Task: estimate the r2SCAN+rVV10 result for a Hf3Bi2Sb(010) slab [#63].
Answer: surface energy 0.93 J/m^2

Q: What does r2SCAN+rVV10 give for a Tl2Pb2Te3(111) slab [#15]?
A: The surface energy is 0.30 J/m^2.